Calculated properties

Formula & Symmetry & Case & Method & Remark & Substitution energy [eV] \\
\hline
ordered W$_{0.5}$Mo$_{0.5}$N & No. 194 & C at the N position (C$_{\mathrm{N}}$), 1 in every 16 substituted & r2SCAN+SOC & doubtful: it includes the strain energy of another functional's geometry & 0.12 \\